B3LYP-D4/C-PCM with no outer waters run on [Ag(S2O3)(H2O)]⁻ anion in water, linear, singlet, ligand bound by 1 S; ligand, in any protonation state: thiosulfate finished: O-H bond distance (most positive H) = 0.972 angstrom, zero-point vibrational energy (ZPVE) = 101.2 kJ/mol, silver coordination number (CN) = 2
RPBE on rescaled r2SCAN geometries run on Al (space group Fm-3m), cleavage through a sheet of As on Al sites in the (111) plane, 3.63 As per nm² or 1 per 4 primitive cells of the plane, neutral cell, cut between atomic planes 2.30 Å apart (remark: not checked against measurements) finished: relaxed W_sep (total for the two surfaces) = 1.068 J/m²
rev-vdW-DF2 run on Rh(CH2CHCH2)* on Al/Rh-terminated RhAl(110) finished: nearest-neighbour Rh_ads–Al_surf distance = 2.43 angstrom, shortest bond from adsorbate Rh to surface Rh = 2.60 angstrom, longest Rh–C bond in the adsorbed species = 2.18 angstrom, d_C–H of the adsorbed species = 1.09 angstrom, r(C–C) within the adsorbate = 1.42 angstrom
PBEsol run on a single Cu adatom on Rh(111) with a quarter monolayer of C (remark: the added element's arrangement is assumed) finished: shortest interatomic distance to Rh at the top of the lowest hopping barrier = 2.41 angstrom, zTS − z_top(clean) for the lowest-barrier hop = 0.95 angstrom, Bader charge at the saddle point of the lowest-barrier hop = 0.31 e, unsigned Hirshfeld spin moment of the adatom in the transition state for the easiest hop = 0.00 μB
rev-vdW-DF2 run on cyclo[CCHCHCHCHCH] adsorbed on Mo(321) precovered with 7.2 C per nm², 1.11 nm² cell (remark: the surface itself rearranges; the layer rearranges into a higher form than its reference, and a lower one may exist) finished: nearest-neighbour C_ads–Mo_surf distance = 2.13 angstrom, nearest-neighbour H_ads–Mo_surf distance = 2.07 angstrom, longest intra-adsorbate C-C bond length = 1.49 angstrom
r2SCAN on r2SCAN+rVV10 geometries run on a-SiCN:H (39 at.% H, Si36N22C28H54), reaction Si-H + NH3 → Si-NH2 + H2 of one molecule with one Si-H bond, at one 1.47 Å bond picked as typical, with the attacked Si bonded to 1 H and 3 N, and the leaving H to 1 Si (remark: barely checked against measurements; the glass is a bond-switching model; probably about 0.2 eV too low, to judge by coupled cluster on molecules) finished: barrier height ΔE‡ relative to the infinitely separated molecule and glass = 1.96 eV, barrier height from the molecule's lowest-energy configuration adjacent to the bond = 2.22 eV
transition-state theory on rev-vdW-DF2//r2SCAN+rVV10 run on pristine TiN(100), reaction [C6H6N]* + Ru(EtCp)2 → EtCp* + [C6H6N]Ru(EtCp) (Ru(EtCp)2 = bis(ethylcyclopentadienyl)ruthenium) at a full inhibitor layer of aniline (bound by aniline → C6H6N* + ½ H2; 4.5 per nm²), 1.78 nm² cell, gas at 10 Pa (remark: not checked against measurements; from a constrained structure, not a true saddle; with estimated vibrations) finished: lg(k/s⁻¹) for the reaction starting from the adsorbed state, 250 °C = -53.2
r2SCAN+rVV10 run on clean GaN(000-1)-2×2 with Ga adatoms, reaction N2H4(g) → NH2* + NH2* (dissociative adsorption; NH2 goes to the N rest atom and NH2 to the Ga adatom) at an adatom and the nearest rest atom (bare Ga and bare N), 1.05 nm² cell (remark: not checked against measurements) finished: adsorption energy prior to reaction, negative for binding = -1.88 eV, energy change on going from the separated reactants to the product = -2.97 eV
r2SCAN run on amorphous InGaZnO4 cooled from the melt at 3 K/ps, Zn atom (bonded to 4 O; 3.48 Å from the defect) at an O vacancy holding two H (charge 0; as two H on metals; the missing O was bonded to 2 In and 1 Ga; nearest metals Ga at 1.9 Å, In at 2.0 Å, In at 2.5 Å, Zn at 3.1 Å and Ga at 3.4 Å) (remark: such values missed their lab check; a learned potential made the glass; the sign means little, as η is near 1) finished: nuclear quadrupole coupling constant C_Q of ⁶⁷Zn = -20.9 MHz, quadrupolar asymmetry = 0.95
r2SCAN+rVV10 run on Hf-doped SrTiO3 perovskite (1 Hf replacing Ti per 4 f.u.), (001) film at -3% biaxial strain, space group P4 (remark: not checked against measurements; for one orientation of the dopants) finished: elastic strain energy relative to the stress-free state = 77.0 meV per formula unit, average in-plane normal stress (positive in tension) = -8.5 GPa
PBE0-D3(BJ)//ωB97X-D3(BJ) run on gas-phase electron–BrNO collision process yielding the NO⁺ fragment ion, a neutral Br atom and 2 free electrons (remark: not checked against measurements) finished: thermodynamic energy threshold E_thr at 0 K = 10.81 eV
r2SCAN+rVV10 run on polar orthorhombic HfO2 (space group Pca2_1) with 12.5% of the cations replaced by Ga and 12.5% by Ta, stress-free, one quasi-random Hf24Ga4Ta4O64 cell, uniform polarization reversal through the tetragonal structure (remark: the tetragonal structure is distorted) finished: transition-state cell volume normalized per cation site = 33.11 Å³, theoretical energy band gap (at the transition state) = 4.3 eV